Q: What does PBEsol give for the (112̄0) surface of Pb₂CaTe₃ in P3̄m1, trigonal (11.3 Å thick film)?
A: The theoretical electronic band gap is 0.80 eV.